DFT results

When the triclinic GdSr<sub>7</sub>Ba<sub>15</sub>KAs<sub>16</sub>(1 0 0) surface (P1) is calculated with r²SCAN, the surface energy is 0.41 J/m².

When the monoclinic Si<sub>6</sub>O<sub>11</sub>S<sub>2</sub>(0 0 1) surface (C2) is calculated with r²SCAN (remark: may be polar), the surface energy is 0.74 J/m².

When the triclinic Sn<sub>7</sub>HfMg<sub>8</sub>Ag<sub>8</sub>K<sub>8</sub>O<sub>32</sub>(1 0 2) surface (P1) is calculated with r²SCAN+rVV10, the surface energy is 0.88 J/m².

We ran r²SCAN+U on the monoclinic Al<sub>2</sub>NiBe<sub>2</sub>GeO<sub>8</sub>(1 0 0) surface (P2<sub>1</sub>/m) (remark: may be polar) and found that its surface energy is 2.11 J/m².

We ran r²SCAN on the orthorhombic GaHo<sub>4</sub>SbS<sub>9</sub>(0 0 1) surface (Aea2) and found that its surface energy is 0.56 J/m².

We ran r²SCAN on the FeSi-type SnRh(1 1 0) surface and found that its surface energy is 1.13 J/m².

We ran r²SCAN on the (1-11) surface of W3MoTe12O48 (P-1) and found that its surface energy is 1.25 J/m².

When the cubic intermetallic Ta<sub>6</sub>NiRh(2 2 1) surface (Pm-3) (spin-restricted) is calculated with r²SCAN, the surface energy is 2.89 J/m².

When the (110) surface of B8SbAs7 (F-43m) is calculated with r²SCAN, the surface energy is 1.73 J/m².

We ran r²SCAN on the (20-1) surface of Bi2Sn2O7 (Cc) and found that its surface energy is 1.15 J/m².

When the tetragonal intermetallic Ti<sub>4</sub>Re<sub>3</sub>Pd(2 1 0) surface (P4/mmm) is calculated with r²SCAN, the surface energy is 2.90 J/m².

When the tetragonal scandium niobium germanide Sc<sub>4</sub>NbGe<sub>3</sub>(1 0 0) surface (I4/mcm) is calculated with LDA, the surface energy is 1.82 J/m².

When the (111) surface of DyUO4 (Fd-3m) is calculated with r²SCAN (remark: may be polar), the surface energy is 0.97 J/m².

When the tetragonal Zn<sub>2</sub>Mg<sub>2</sub>LiNa<sub>3</sub>F<sub>12</sub>(1 0 1) surface (I4<sub>1</sub>/acd) is calculated with r²SCAN (remark: perhaps lowered by a distortion), the surface energy is 0.57 J/m².

We ran r²SCAN on the trigonal Si<sub>9</sub>O<sub>17</sub>(10-10) surface (P3<sub>1</sub>) (remark: may be polar) and found that its surface energy is 1.76 J/m².

When the orthorhombic intermetallic NbPt(1 1 2) surface (Pmmn) is calculated with r²SCAN, the surface energy is 2.35 J/m².

We ran r²SCAN on the tetragonal CuSiP<sub>2</sub>(1 0 0) surface (I-42d) and found that its surface energy is 0.93 J/m².

When the orthorhombic SnIr<sub>2</sub>As<sub>4</sub>Te(0 1 0) surface (Pnnm) is calculated with r²SCAN, the surface energy is 0.78 J/m².

When the (0001) surface of HfSnN2 (R3m) is calculated with r²SCAN+rVV10 (remark: may be polar), the surface energy is 0.48 J/m².

We ran r²SCAN+rVV10 on the (0001) surface of Bi4TeSe4S (R-3m) and found that its surface energy is 0.15 J/m².

When the tetragonal tantalum sulfide Ta<sub>5</sub>S(0 0 1) surface (P4/nmm) is calculated with r²SCAN+rVV10, the surface energy is 0.34 J/m².

When the (10-11) surface of V3GaC2 (P63/mmc) is calculated with r²SCAN, the surface energy is 2.23 J/m².

We ran r²SCAN on the C49 ZrSi<sub>2</sub>(0 2 1) surface and found that its surface energy is 1.44 J/m².

We ran r²SCAN on the (10-11) surface of LuAgS2 (P3m1) and found that its surface energy is 0.52 J/m².